When an adatom of Ca on free-standing monolayer 2H-WSe2 is calculated with rev-vdW-DF2 (remark: not checked against measurements), the binding energy of the free neutral atom to the sheet (positive if bound) is 0.89 eV.
When adsorbed Si atom (Si_ad) on free-standing monolayer 1T-SnS₂ is calculated with HSE06 (remark: depends on the cell's size; the same atoms are lower as another defect; not checked against measurements), the binding energy of the free neutral atom to the sheet (positive if bound) is 2.61 eV.
We ran HSE06 on interstitial Mo inside the layer in free-standing monolayer 2H-WS2 (remark: the same atoms are lower as another defect; not checked against measurements) and found that its binding energy of the free neutral atom to the sheet (positive if bound) is -0.04 eV.
When an adatom of Ni on free-standing pentagonal monolayer PdS₂ is calculated with rev-vdW-DF2 (remark: depends on the cell's size; not checked against measurements), the binding energy of the free neutral atom to the sheet (positive if bound) is 3.48 eV.
When an adatom of Hf on free-standing monolayer 1T-HfS2 is calculated with rev-vdW-DF2 (remark: depends on the cell's size; not checked against measurements), the binding energy of the free neutral atom to the sheet (positive if bound) is 5.16 eV.
We ran rev-vdW-DF2 on boron interstitial embedded in the layer of an unsupported 1T-PtSe₂ monolayer (remark: not checked against measurements) and found that its binding energy of the free neutral atom to the sheet (positive if bound) is 4.95 eV.
We ran HSE06 on an adatom of Pd on free-standing monolayer 1T-SnSe2 (remark: the adatom has sunk in, nearly as a split interstitial; not checked against measurements) and found that its binding energy of the free neutral atom to the sheet (positive if bound) is 2.95 eV.